Computed values

formula, symmetry, method, remark, result
ClO₃SeSm, Pnma, r²SCAN, -, shear modulus μ 18.7 GPa; Young's modulus of elasticity 48.4 GPa; negative ratio of transverse to axial strain 0.30; D_calc 4.42 g/cm3; bulk modulus 29.4 GPa; elastic anisotropy index Aᵁ 7.2
CsF₄RbTl₂, P2/m, r²SCAN, -, atomic volume 23.1 Å³ per atom
GeSeCl2, Pnna, r2SCAN+rVV10, -, electron effective mass 0.84 m_0
C₃O₁₁Tl₄U, C2/c, r²SCAN, -, shear modulus μ 8.7 GPa; Young's modulus of elasticity 23.5 GPa; negative ratio of transverse to axial strain 0.35; D_calc 6.63 g/cm3; bulk modulus 25.7 GPa; elastic anisotropy index Aᵁ 0.39
Ca₆Ga₂Rh, P-62m, r²SCAN, -, imaginary part of the interband dielectric function at 3 eV 4.9; imaginary part of the interband dielectric function at 5 eV 4.2
AsAu₂Sb, R-3m, r²SCAN, "metallic, and in good metals electrons carry most of the heat", K/G 4.11; longitudinal wave speed cL 3.43 km s⁻¹; shear wave velocity 1.47 km s⁻¹; mean acoustic wave velocity 1.66 km s⁻¹; Debye characteristic temperature 178 K; minimum lattice thermal conductivity 0.46 W/mK
Mo₃TaV, Cmcm, r²SCAN, -, number of electrons in occupied 5d states per Ta atom 4.0; occupied Ta 5d band center relative to the Fermi level -2.29 eV; number of electrons in occupied 3d states per V atom 3.8; occupied V 3d band center relative to the Fermi level -1.65 eV; number of electrons in occupied 4d states per Mo atom 5.3; occupied Mo 4d band center relative to the Fermi level -2.30 eV
Cl₅Sc, P2/m, r2SCAN+rVV10, -, distance to the convex hull 65 meV atom⁻¹; cohesion energy 3.47 eV per atom; D_calc 2.24 g/cm3
Au₂Ca₂Cu, Immm, r²SCAN, -, density of states at the Fermi energy 0.39 per eV per atom
D019 WIr3, P63/mmc, r²SCAN, -, ρλ along the worst axis 11.8 ×10⁻¹⁶ Ω m²
Tl2CoNp3O12, P-1, r2SCAN+U, -, Co–O nearest-neighbor distance 1.83 Å; Np–O nearest-neighbor distance 1.86 Å; Tl–O nearest-neighbor distance 2.68 Å
La₂N₃Rh, Immm, r²SCAN, -, average La Bader charge 1.85 e; average Rh Bader charge 0.62 e; average N Bader charge -1.44 e